Calculated properties

Within hybrid DFT (HSE06), C on O's site next to Ta on Hf's site in monoclinic HfO2 (P21/c) is found to have a pair binding energy (> 0 is attractive) for Fermi level in the middle of the gap of 0.92 eV, a pair binding energy (> 0 is attractive) for Fermi level at the conduction band minimum of -0.13 eV and a pair binding energy (> 0 is attractive) for neutral pair from neutral constituents of 2.69 eV.